formula	space group	system	functional	remark	result
cubic diamond (carbon)	-	nickel substitutional, charge +1, spin 1/2, about C2v symmetry, nucleus: C with 4 C at 1.47 to 1.55 Å, 2.59 Å from the atom with the most spin, mean of 2 alike	PBEsol on HSE06 geometries	-	isotropic ¹³C hyperfine coupling a -2.20 MHz; axial ¹³C hyperfine coupling b (A∥ = a + 2b) 2.47 MHz; net spin on the atom (in its Voronoi cell) 0.018 electrons
4H-SiC	P63mc	vanadium (V, which isn't a vacancy) on Si's site next to a vacancy of Si, 4H polytype, charge -2, spin 1/2, on the hexagonal site of Si and the quasi-cubic site of Si, about C1 symmetry, nucleus: C with 3 Si at 1.79 to 1.81 Å, 3.31 Å from the atom with the most spin	HSE06	the ground state is unsure	isotropic ¹³C hyperfine coupling a 56.9 MHz; axial ¹³C hyperfine coupling b (A∥ = a + 2b) 16.8 MHz; net spin on the atom (in its Voronoi cell) 0.182 electrons; net s spin on the atom (in its PAW sphere) 0.011 electrons; net p spin on the atom (in its PAW sphere) 0.096 electrons